First-principles data

[PBEsol] NaSb (space group P4/mmm): lowest optical phonon at the zone centre (negative if imaginary) = 117.1 cm⁻¹
[SevenNet-l3i5 (machine-learned potential)] AlBi3O6 (space group R3): lowest optical phonon at the zone centre (negative if imaginary) = 72.69 cm⁻¹